## acetic acid adsorbed on W(110), with half a layer of O in threefold hollows (2×1), undissociated, 0.88 molecules/nm²
vdW-DF2 results
shortest bond from adsorbate O to surface W: 2.30 Å